{"formula": "MnGa2TeS3", "sg": "P1", "xc": "r²SCAN", "band center ε_5s − E_VBM of occupied Te states [eV]": -10.44, "5p orbital population per Te atom (occupied states)": 4.4, "band center ε_5p − E_VBM of occupied Te states [eV]": -1.86, "3p orbital population per S atom (occupied states)": 4.7, "band center ε_3p − E_VBM of occupied S states [eV]": -2.84}